DFT results

Within r2SCAN+rVV10, Y₂PtAuZn₂ (P4mm, No. 99) (1 + 1 superlattice) is found to have a density of states within about 0.4 eV of the Fermi level of 0.340 states/eV per atom.
cubic Laves phase ZrIr₂ was studied in r2SCAN, where its density of states within about 0.4 eV of the Fermi level equals 0.874 states/eV per atom.
AgNi₂In (P4/mmm, No. 123) was studied in PBE, where its density of states within about 0.4 eV of the Fermi level equals 0.532 states/eV per atom, its shear modulus (Hill average) equals 51.88 GPa, its Young's modulus (Hill average) equals 137.2 GPa, its elastic constant C11 equals 188.7 GPa, its elastic constant C12 equals 83.57 GPa and its elastic constant C13 equals 114.2 GPa.
HfZrS₂Te₂ (Pm, No. 6) was studied in LDA, where its density of states within about 0.4 eV of the Fermi level equals 0.217 states/eV per atom.
MnCuCdAl (P4mm, No. 99) was studied in LDA, where its density of states within about 0.4 eV of the Fermi level equals 0.452 states/eV per atom, its spin polarisation near the Fermi level equals -15.83 % and its largest spin moment on one atom equals 2.475 μB.
Within PBE, Mo2Ni2Cu2AlIr (Pmmm) (1 + 1 superlattice) is found to have a density of states within about 0.4 eV of the Fermi level of 1.049 states/eV per atom.
Within SCAN, Ti₂AlC MAX phase (P6₃/mmc, No. 194) is found to have a density of states within about 0.4 eV of the Fermi level of 0.354 states/eV per atom.
HfZrAlAsTe2 (P-4m2) (2 + 2 superlattice) was studied in PBE, where its density of states within about 0.4 eV of the Fermi level equals 0.251 states/eV per atom.
Within PBE+D3(BJ), TaSnSe₄ (P2/m, No. 10) is found to have a density of states within about 0.4 eV of the Fermi level of 0.363 states/eV per atom.
Within LDA (VWN), ThBi₃ (Pm3̄m, No. 221) is found to have a density of states within about 0.4 eV of the Fermi level of 0.532 states/eV per atom.
MnCo₃ (Pm3̄m, No. 221) was studied in WC (remark: doubtful), where its density of states within about 0.4 eV of the Fermi level equals 1.802 states/eV per atom.
Within rSCAN, EuSrAg₂As₂ (P3̄m1, No. 164) is found to have a density of states within about 0.4 eV of the Fermi level of 0.477 states/eV per atom, a spin polarisation near the Fermi level of 79.01 % and a largest spin moment on one atom of 6.526 μB.